First-principles data

crystal; space group; method; result
Ca2N3Pa; Immm; r2SCAN shifted to the HSE06 gap; "long-wavelength limit of the optical refractive index n∞ 2.52; optical permittivity ε_opt 6.36; n at 589 nm 2.70; long-wavelength birefringence 0.207; Δn at 589 nm 0.271; photon energy hν at the 1 per micron onset of direct absorption 2.78 eV"
Ag2In3Sn4; C2/m; DFT-r2SCAN; "real part of the relative permittivity at 633 nm -27; imaginary part of the dielectric function at 633 nm 22"
Cd2Fe2O7; Fd-3m; r2SCAN+U; magnetic moment at the Fe site 2.87 μ_B
antimony telluroiodide (SbTeI); C2/m; r2SCAN+rVV10; "me* (DOS) 0.53 m0; effective DOS Nc (T = 300 K) 9.7e+18 cm^-3; splitting between the lowest and second-lowest conduction bands 0.77 eV; mh* 0.81 m0; density-of-states mass md* for holes 1.2 m0; VB effective density of states at 300 K 3.3e+19 cm^-3"